1. TaSnS$_4$ in #12, 2D slab, 1L: rev-vdW-DF2 energy of formation -0.73 eV/atom
2. TaW$_4$Mo in #164: r2SCAN energy of formation -0.08 eV/atom